DFT results

HSE06 on r²SCAN+rVV10 geometries run on zinc blende Al0.75Sc0.25N with Zn on 4.17% of the cation sites and Zr on 4.17% of the cation sites, stress-free, one quasi-random Al32Sc12Zr2Zn2N48 cell (remark: not checked against measurements) finished: energy referenced to the wurtzite polymorph = 113.1 meV per formula unit
r²SCAN+rVV10 run on B1-phase AlN with Nd occupying 4.17% of cation sites, unstressed, disorder represented by a single Al46Nd2N48 quasirandom cell (remark: this method missed its lab check) finished: energy referenced to the wurtzite polymorph = 401.6 meV per formula unit
DFT (LDA) run on zinc-blende-type ZnO alloyed with Li and B at cation fractions of 4.17% and 4.17%, respectively, unstressed, disorder represented by a single Zn44Li2B2O48 quasirandom cell (remark: not checked against measurements) finished: energy referenced to the wurtzite polymorph = 15.1 meV per formula unit
HSE06 on r²SCAN+rVV10 geometries run on layered hexagonal (held flat) GaN with Mg on 18.8% of the cation sites and compensating vacancies on 6.25% of the N sites, stress-free, one quasi-random Ga39Mg9N45 cell (remark: not checked against measurements; a structure wasn't relaxed in its final electronic state; a structure has almost no gap, so the k-mesh may be too coarse) finished: energy referenced to the wurtzite polymorph = 341.8 meV per formula unit
DFT-PBEsol run on rocksalt-structured AlN with 25% of its cation sites taken by Mg and 25% by Ge, unstressed, disorder represented by a single Al24Mg12Ge12N48 quasirandom cell (remark: the same calculation in r2SCAN+rVV10 missed its lab check) finished: energy referenced to the wurtzite polymorph = 260.2 meV per formula unit
DFT-PBEsol run on rocksalt-structured AlN with 4.17% of its cation sites taken by B and 4.17% by Gd, unstressed, disorder represented by a single Al44B2Gd2N48 quasirandom cell (remark: the same calculation in r2SCAN+rVV10 missed its lab check) finished: energy referenced to the wurtzite polymorph = 285.4 meV per formula unit
HSE06 on r²SCAN+rVV10 geometries run on layered hexagonal (held flat) AlN with In on 16.7% of the cation sites and Gd on 16.7% of the cation sites, stress-free, one quasi-random Al32In8Gd8N48 cell (remark: not checked against measurements) finished: energy referenced to the wurtzite polymorph = 282.8 meV per formula unit
DFT (LDA) run on rocksalt (RS) Al0.67Sc0.33N supercell with substitutional doping of 8.33 Hf per 100 cations and 8.33 C per 100 anions, unstressed, disorder represented by a single Al28Sc16Hf4C4N44 quasirandom cell (remark: the same calculation in r2SCAN+rVV10 missed its lab check) finished: energy referenced to the wurtzite polymorph = -11.7 meV per formula unit
r²SCAN+rVV10 run on zinc-blende-type Al0.75Sc0.25N alloyed with Ca and Si at cation fractions of 2.08% and 2.08%, respectively, unstressed, disorder represented by a single Al34Sc12SiCaN48 quasirandom cell (remark: not checked against measurements) finished: energy referenced to the wurtzite polymorph = 108.9 meV per formula unit
r²SCAN+rVV10 run on rocksalt-structured AlN with 8.33% of its cation sites taken by Li and 16.7% by Si, unstressed, disorder represented by a single Al36Si8Li4N48 quasirandom cell (remark: this method missed its lab check) finished: energy referenced to the wurtzite polymorph = 348.9 meV per formula unit
DFT-PBEsol run on zinc blende ZnO with Sn on 4.17% of the cation sites and compensating vacancies on 4.17% of the cation sites, stress-free, one quasi-random Zn44Sn2O48 cell (remark: not checked against measurements) finished: energy referenced to the wurtzite polymorph = 21.5 meV per formula unit
DFT (LDA) run on zinc blende GaN with Be on 12.5% of the cation sites and Ge on 12.5% of the cation sites, stress-free, one quasi-random Ga36Be6Ge6N48 cell (remark: not checked against measurements) finished: energy referenced to the wurtzite polymorph = -17.3 meV per formula unit
DFT-r2SCAN run on zinc-blende-type ZnO alloyed with Li and Y at cation fractions of 8.33% and 8.33%, respectively, unstressed, disorder represented by a single Zn40Li4Y4O48 quasirandom cell (remark: not checked against measurements) finished: energy referenced to the wurtzite polymorph = 18.1 meV per formula unit